Computed values

We ran DFT (PBEsol) on CsIrS2 in P6_3/mmc, hexagonal and found that its lowest optical phonon at the zone centre (negative if imaginary) is 40.86 cm⁻¹, its mean electronic relative permittivity is 9.688 and its long-wavelength refractive index (mean over directions) is 3.113.
When In3AlAs4 in R3m, rhombohedral (uniaxial [11-20] strain of +2.4%) is calculated with DFT (PBEsol), the lowest optical phonon at the zone centre (negative if imaginary) is 35.15 cm⁻¹.
We ran DFT (r2SCAN) on scheelite-type ScVO4 in I4_1/a, tetragonal (-1.5% (001) biaxial strain) and found that its lowest optical phonon at the zone centre (negative if imaginary) is 178.4 cm⁻¹, its mean electronic relative permittivity is 5.517, its long-wavelength refractive index (mean over directions) is 2.349 and its birefringence (extraordinary less ordinary index) is -0.165.
When Hf2Si3C4Ge in R3m, rhombohedral (under 6 GPa pressure) is calculated with DFT (PBEsol), the lowest optical phonon at the zone centre (negative if imaginary) is 27.53 cm⁻¹.
When SiGe3 in R3m, rhombohedral (+3% (0001) biaxial strain) is calculated with DFT (PBEsol), the lowest optical phonon at the zone centre (negative if imaginary) is 52.98 cm⁻¹.
When Zn2CdS2Se in Cmc2_1, orthorhombic is calculated with DFT (PBEsol), the lowest optical phonon at the zone centre (negative if imaginary) is 49.21 cm⁻¹, the mean electronic relative permittivity is 6.557 and the long-wavelength refractive index (mean over directions) is 2.561.
When PtPbF6 in R-3, rhombohedral is calculated with DFT (r2SCAN), the lowest optical phonon at the zone centre (negative if imaginary) is 80.23 cm⁻¹, the mean electronic relative permittivity is 3.057 and the long-wavelength refractive index (mean over directions) is 1.748.
We ran PET-OMat-S+D3(BJ) (machine-learned potential) on B2BrI5 in Pm (at 6 GPa) and found that its lowest optical phonon at the zone centre (negative if imaginary) is 30.09 cm⁻¹.
When Ge3Si2 in R-3m (+4.5% biaxial strain in the (0001) plane) is calculated with GFN1-xTB (tight binding), the lowest optical phonon at the zone centre (negative if imaginary) is 45.93 cm⁻¹.
When Pb2ZnSe2Te in P-3m1, trigonal (at the lattice parameters of Pb2CdSe2Te) is calculated with PET-MAD-S 1.6 (machine-learned potential), the lowest optical phonon at the zone centre (negative if imaginary) is -62.19 cm⁻¹.
When Rb2PbCd2Te4 in C2/m, monoclinic is calculated with DFT (r2SCAN), the lowest optical phonon at the zone centre (negative if imaginary) is 30.12 cm⁻¹.
We ran DFT (r2SCAN) on YNi2GeAs in I4mm and found that its lowest optical phonon at the zone centre (negative if imaginary) is 76.52 cm⁻¹.
When H2HgNCl in Pmma, orthorhombic (uniaxial [010] strain of +0.5%) is calculated with rVV10, the lowest optical phonon at the zone centre (negative if imaginary) is 42.19 cm⁻¹.
When TaNb2Mn3 in P4/mmm, tetragonal is calculated with PET-OMat-S (machine-learned potential), the lowest optical phonon at the zone centre (negative if imaginary) is 85.29 cm⁻¹.
We ran rVV10 on In3GaSe4 in R3m (+3% biaxial strain in the (0001) plane, other dimensions held) and found that its lowest optical phonon at the zone centre (negative if imaginary) is 16.03 cm⁻¹.
When full-Heusler Co2MnSb is calculated with DFT (PBEsol), the lowest optical phonon at the zone centre (negative if imaginary) is 199.5 cm⁻¹.
We ran DFT (PBEsol) on Ba2Lu2O5 in P4/mmm, tetragonal and found that its lowest optical phonon at the zone centre (negative if imaginary) is -34.19 cm⁻¹, its mean electronic relative permittivity is 4.445, its long-wavelength refractive index (mean over directions) is 2.108 and its birefringence (extraordinary less ordinary index) is 0.033.
When Cs2LiTlCl6 in Fm-3m, cubic is calculated with DFT (r2SCAN), the lowest optical phonon at the zone centre (negative if imaginary) is 50.25 cm⁻¹, the mean electronic relative permittivity is 3.191, the long-wavelength refractive index (mean over directions) is 1.786 and the birefringence (extraordinary less ordinary index) is 0.000.
When Ga4BAs5 in I-4m2, tetragonal (uniaxial [100] strain of -1%) is calculated with DFT (r2SCAN), the lowest optical phonon at the zone centre (negative if imaginary) is 64.53 cm⁻¹.
We ran rev-vdW-DF2 on NaCl-type ScS (uniaxial strain ∥ [001]: -2.25%, transverse dimensions constant) and found that its lowest optical phonon at the zone centre (negative if imaginary) is 316.6 cm⁻¹.
When Sr2MnSnO6 in I4/m, tetragonal is calculated with DFT (r2SCAN), the lowest optical phonon at the zone centre (negative if imaginary) is 31.48 cm⁻¹.
When AuSnSb in P3m1 is calculated with SevenNet-l3i5 (machine-learned potential), the lowest optical phonon at the zone centre (negative if imaginary) is 56.11 cm⁻¹.
We ran DFT (r2SCAN) on Sc3S2 in R-3m, rhombohedral ([11-20]–[0001] shear strain: +4.5%) and found that its lowest optical phonon at the zone centre (negative if imaginary) is 121.3 cm⁻¹.
When Cs2PdH6 in Fm-3m, cubic (under 3 GPa pressure) is calculated with DFT (r2SCAN), the lowest optical phonon at the zone centre (negative if imaginary) is 71.95 cm⁻¹, the mean electronic relative permittivity is 2.950, the long-wavelength refractive index (mean over directions) is 1.718 and the birefringence (extraordinary less ordinary index) is 0.000.